Computed values

[DFT (r2SCAN)] CoNa3S8Sn3 (R-3m, No. 166): splitting between the top valence band and the next same-spin band = 0.01 eV